{"formula": "La3Ge2", "sg": "P4/mbm", "xc": "r²SCAN", "product of resistivity and electron mean free path along the least favourable axis [×10⁻¹⁶ Ω m²]": 54.5, "transport spin polarization [%]": 14}
{"formula": "Ba3SrSn2", "sg": "Ibam", "xc": "r²SCAN with spin–orbit coupling", "remark": "The undoped crystal's own electrons and holes change the coefficient by 10 μV/K or more up to 10¹⁸ per cm³ at 300 K, up to 10¹⁹ at 600 K and up to 10²⁰ at 900 K, and the second set's often at heavier doping and lower temperature too. Those values hang on the gap, and on giving electrons and holes the same relaxation time. r2SCAN usually makes a gap too narrow", "Seebeck coefficient at zero doping and T = 900 K [μV K⁻¹]": 9}
{"formula": "CaSc2VO6", "sg": "P1, No. 1", "xc": "r²SCAN+U", "one-dimensional rms displacement of Ca atoms at 0 K [Å]": 0.048, "one-dimensional rms displacement of Sc atoms at 0 K [Å]": 0.041, "one-dimensional rms displacement of V atoms at 0 K [Å]": 0.038, "one-dimensional rms displacement of O atoms at 0 K [Å]": 0.055}
{"formula": "Sr2PdAuSb2", "sg": "P-6m2, No. 187", "case": "197Au Mössbauer spectrum", "xc": "r²SCAN+rVV10", "nuclear quadrupole splitting of Au [mm/s]": 3.63, "gold electric field gradient (Vzz) [×10²¹ V/m²]": 34.2, "EFG asymmetry parameter η at the Au site": 0.00}
{"formula": "V6RhSn", "sg": "Pm-3", "xc": "r²SCAN", "remark": "The state that began with all its spins parallel has lost its moments, and lies 2.4 meV per spin above this order in r2SCAN, which is far less than parallel spins do in the model. So its spins don't follow the model, and none of these values can be relied on", "T_MFA [K]": 155, "paramagnetic Curie temperature θp [K]": -148}
{"formula": "IrHBr4", "sg": "C2/c, No. 15", "case": "193Ir Mössbauer spectrum", "xc": "r²SCAN+rVV10", "nuclear quadrupole splitting of Ir [mm/s]": 0.73, "iridium electric field gradient (Vzz) [×10²¹ V/m²]": 4.72, "EFG asymmetry parameter η at the Ir site": 0.16}
{"formula": "NiS(02-21) [R3m] contact to PtAs2(110) [Pa-3]", "xc": "r²SCAN+rVV10 with HSE06 band edges", "remark": "this method failed a lab check: a barrier's change between two metals on one substrate", "p-type SBH [eV]": 0.40}
{"formula": "Ta2Se(001) [P4/nmm] contact to ZnSb(010) [Pbca]", "xc": "r²SCAN+rVV10 with HSE06 band edges", "remark": "this method failed a lab check: a barrier's change between two metals on one substrate", "n-type SBH [eV]": 0.16, "p-type SBH [eV]": 0.42}
{"formula": "BaTa2O6 (barium metatantalate)", "sg": "P-31m, No. 162", "case": "Ti_Ta, at the allowed chemical potentials that minimize its formation energy", "xc": "r²SCAN with HSE06 band edges", "energy of defect formation with the Fermi level at the gap centre [eV]": -0.03}
{"formula": "CuNiP2O7", "sg": "C2, No. 5", "xc": "r²SCAN+U", "S_vib(50 K) [J/(mol K)]": 13}
{"formula": "Al(111) in contact with LaOCl(001)", "xc": "r²SCAN+rVV10", "interface spacing [Å]": 3.29}
{"formula": "Be2(BO3)F", "sg": "R-3c, No. 167", "case": "300 K", "xc": "r²SCAN", "lattice contribution to the thermal conductivity [W/(m·K)]": 13, "κ_lat without phonon-isotope scattering [W/(m·K)]": 13, "lattice thermal conductivity at a crystallite size of 100 nm [W/(m·K)]": 12, "lattice thermal diffusivity [mm²/s]": 6.1, "heat-capacity-weighted anharmonic phonon linewidth as a percentage of frequency": 1.5}
{"formula": "Ruddlesden–Popper Ba3Zr2O7", "case": "H_i, at the allowed chemical potentials that minimize its formation energy", "xc": "r²SCAN with HSE06 band edges", "energy of defect formation with the Fermi level at the gap centre [eV]": 0.49}
{"formula": "TiS2 (titanium disulfide)", "sg": "R-3m, No. 166", "case": "Gd_Ti, at the allowed chemical potentials that minimize its formation energy", "xc": "r²SCAN+rVV10 with HSE06 band edges", "remark": "further charges may be stable", "energy of defect formation with the Fermi level at the gap centre [eV]": 1.80}
{"formula": "MnGa2Te3S", "sg": "P1, No. 1", "xc": "r²SCAN+rVV10", "one-dimensional rms displacement of Mn atoms at 0 K [Å]": 0.052, "one-dimensional rms displacement of Ga atoms at 0 K [Å]": 0.046, "one-dimensional rms displacement of Te atoms at 0 K [Å]": 0.041, "one-dimensional rms displacement of S atoms at 0 K [Å]": 0.055}
{"formula": "BaAgScSe2S", "sg": "Cmcm, No. 63", "xc": "HSE06 with spin–orbit coupling", "undoped b-axis Seebeck coefficient at 900 K [μV K⁻¹]": 63}